DFT (r2SCAN) predicts that Hf1 S8 Sn2 Zr1 [I-4m2, tetragonal] (remark: doubtful) has a mean electron effective mass of 0.18 electron masses.

DFT (r2SCAN) predicts that RbGaCl3 [C2/m] has a mean electron effective mass of 0.93 electron masses.

r²SCAN+D3(BJ) gives As1 P1 Si1 Sr1 [I212121, orthorhombic] (remark: doubtful) a mean electron effective mass of 0.49 electron masses.

HLE17 predicts that HgAt2 [P42/nmc] has a mean electron effective mass of 0.19 electron masses.

DFT (PBEsol) predicts that Pb2 Se3 Te2 Zn3 [R3m, rhombohedral] (remark: doubtful: the gap is so narrow that the bands may be inverted) has a mean electron effective mass of 0.51 electron masses.

TM gives B2 Ba1 Ge1 O6 [R-3, rhombohedral] (remark: doubtful) a mean electron effective mass of 1.25 electron masses.

DFT (r2SCAN) gives Bi1 In2 La1 S1 Te3 [Pm, monoclinic] a mean electron effective mass of 0.30 electron masses.

DFT (PBEsol) predicts that B1 K1 O4 Ti1 [I-4, tetragonal] (remark: doubtful: two programs disagree under PBEsol) has a mean electron effective mass of 3.94 electron masses.

mBEEF gives Mg2 O2 Pb1 S2 Sr1 [P3m1, trigonal] a mean electron effective mass of 0.48 electron masses.

DFT-LDA gives cubic perovskite CsHgF3 (-3.6% (111) biaxial strain, out-of-plane dimension fixed) a mean electron effective mass of 0.33 electron masses.

r²SCAN+D3(BJ) predicts that Ca1 F6 V1 Zn1 [P312, trigonal] has a mean electron effective mass of 0.58 electron masses.

vdW-DF3-opt2 gives Sr3Ca3Ga4As8 [C2] a mean electron effective mass of 0.31 electron masses.

HISS+SOC gives HgBe2S2Se [R3m] a mean electron effective mass of 0.25 electron masses.

DFT (PBEsol) predicts that ScNbO4 [C2/c] has a mean electron effective mass of 1.40 electron masses.

DFT (r2SCAN) gives Ag4 Cl1 I3 [Pm-3m, cubic] a mean electron effective mass of 0.31 electron masses.

DFT (r2SCAN) predicts that ZnP2 [I4122] has a mean electron effective mass of 0.27 electron masses.